DFT results

Calculations on Al substituting for Si at the (011) twin boundary in C54 TiSi2 (0.88 solute atoms per nm², with a the shortest axis and c the longest) with RPBE (remark: not checked against measurements; the solute's site lies off the boundary plane) yield a ΔE_seg, most stable site, referenced to the like site in bulk TiSi2 (negative for binding) of 0.00 eV.